Simulation summary

According to PET-OMAD-S (machine-learned potential), the (010) surface of Mg2ZnO3 [Immm] (6.3 Å film) has a surface energy σ of 0.89 J/m^2.
At the DFT (PBE) level, Ta₂NbCo₉ (0001) [P3̄m1, #164] (6.3-Å-thick slab) shows a surface energy σ of 2.74 J/m^2.